Simulation summary

P substitution for Ir at the coincidence-lattice interface between IrAl(110) and O-terminated α-quartz SiO2(0001), Ir replaced by a solute atom 1.3 Å from the interface, coverage one solute per 1.27 nm², 10 and 6 surface cells matched, relative rotation 0°, SiO2 strained 1.4% and -0.6%
functional: r2SCAN
remark: not checked against measurements; an idealized interface, with no sites tried inside the SiO2; the partner has distorted; the host has moments that may be an artifact
ΔE_seg from a substitutional site in bulk IrAl (negative = attractive): -4.63 eV